Computed values

a-HfO<sub>2</sub> with an OH site density of 6.7 sites/nm², reaction O-H* + HfCl4 → O-HfCl3* + HCl at a full inhibitor layer of phenylphosphonic acid (bound by PhPO3H2 + OH* → PC6H5O3* + H* + H2O; 3.3 per nm²), less one molecule per cell,, 1.19 nm² cell, gas at 10 Pa by transition-state theory on ωB97M-V//r2SCAN+rVV10 (remark: not checked against measurements; from a constrained structure, not a true saddle; one patch of a glass that a learned potential made; the true top may be higher; with estimated vibrations) → log10 of the site-normalized net reaction rate in s⁻¹ at 150 °C, with competing channels neglected -3.2, log10 of the site-normalized net reaction rate in s⁻¹ at 250 °C, with competing channels neglected -0.1, log10 of the site-normalized net reaction rate in s⁻¹ at 350 °C, with competing channels neglected 1.8
W(110), with half a layer of O in threefold hollows (2×1), bis(ethylcyclopentadienyl)ruthenium adsorbed on a full inhibitor layer of (dimethylamino)trimethylsilane (bound by SiMe3(NMe2) → SiC3H9* + C2H6N*; 1.2 per nm²), less one molecule per cell,, 1.70 nm² cell by rev-vdW-DF2//r2SCAN+rVV10 (remark: not checked against measurements) → ΔE<sub>ads</sub> for the molecularly adsorbed state (negative = stable) -1.01 eV
bare Cu(100) surface, reaction Ru(EtCp)2 → C14H17Ru* + H* (by C-H scission; Ru(EtCp)2 = bis(ethylcyclopentadienyl)ruthenium) at a full inhibitor layer of aniline (bound by aniline → C6H6N* + ½ H2; 3.9 per nm²), less one molecule per cell,, 1.01 nm² cell by r2SCAN+rVV10 (remark: not checked against measurements; crowded by its periodic images; the inhibitors move aside, over an unknown barrier) → activation energy from the adsorbed state 1.63 eV
TiN(111) with θ(O) = 1 at the next N sites and θ(H) = 1/3 on top of the O, reaction Ru(cymene)(chd) → Ru(cymene)* + chd (with further changes of bonds; Ru(cymene)(chd) = (1,3-cyclohexadiene)(p-cymene)ruthenium), 0.93 nm² cell, gas at 10 Pa by transition-state theory on rev-vdW-DF2//r2SCAN+rVV10 (remark: this method missed its lab check on sticking probabilities; crowded by its periodic images; other bonds change too; with estimated vibrations) → log10 of the site-normalized net reaction rate in s⁻¹ at 150 °C, with competing channels neglected -10.1, log10 of the site-normalized net reaction rate in s⁻¹ at 250 °C, with competing channels neglected -8.3, log10 of the site-normalized net reaction rate in s⁻¹ at 350 °C, with competing channels neglected -7.0, log10 of the site-normalized net reaction rate in s⁻¹ at 450 °C, with competing channels neglected -6.1